Simulation summary

Calculations on Fr₂KScCl₆ (space group Fm3̄m, no. 225) with PET-MAD-S 1.6 (machine-learned potential) yield a longitudinal speed of sound in a polycrystal of 2.934 km/s, a transverse speed of sound in a polycrystal of 1.594 km/s and an elastic Debye temperature of 165.4 K.
With HSE06, we obtain for Al₅PSb₄ (space group R3m, no. 160) (+0.5% (0001) biaxial strain) an electron effective mass of 0.18 electron masses.
Calculations on RaAg2SiS4 (space group I222) with PBEsol yield a volume of 23.1 Å³ per atom.
With r2SCAN, we obtain for TaMn4Mo5 (space group P4/mmm) (remark: doubtful) a transverse speed of sound in a polycrystal of 2.228 km/s and an elastic Debye temperature of 304.3 K.